Compound & Case & Functional & Remark & C 1s core-level binding energy (CLBE, from the surface's pre-adsorption vacuum level, aligned to one measured peak) [eV] \\
\hline
hydroxylated α-Al2O3(0001), with 5.1 terminal OH and 5.1 bridging OH per nm² & C atom (bonded to 2 H, O and C) of intact adsorbed EtOH, coverage 0.73 per nm² & PBEsol ΔSCF on r2SCAN+rVV10 geometries & a bond of the surface opens & 293.17 \\